Simulation summary

| Formula | Space group | Case | Theory | Remark | Quadrupole coupling constant CQ(²⁷Al) [MHz] | Atomic spin population (Voronoi partitioning) [electrons] |
|---|---|---|---|---|---|---|
| wurtzite AlN | P63mc | Ca on Al's site, charge +1, spin 1, about Cs symmetry, nucleus: Al with 4 N at 1.85 to 1.91 Å, 1.91 Å from the atom with the most spin, mean of 2 alike | r2SCAN on HSE06 geometries | - | 5.71 | -0.006 |
| θ-Al2O3 | C2/m | Mg_Al–V_Al, charge -1, spin 3/2, on the Al site with 4 O at a mean 1.77 Å and the Al site with 6 O at a mean 1.93 Å, about Cs symmetry, nucleus: Al with 6 O at 1.80 to 1.99 Å, part of the defect, 6.25 Å from the atom with the most spin | DD-PBE0 on HSE06 geometries | the ground state is unsure | -7.19 | -0.003 |